{"formula": "K3NaIr8Zn4Ge8", "sg": "P4mm", "case": "element: Ge", "xc": "r2SCAN, with a core hole", "mean EB(Ge 3d5/2) with the core hole included [eV]": 28.93, "span of 3d5/2 XPS binding energies over all germanium sites [eV]": 0.33}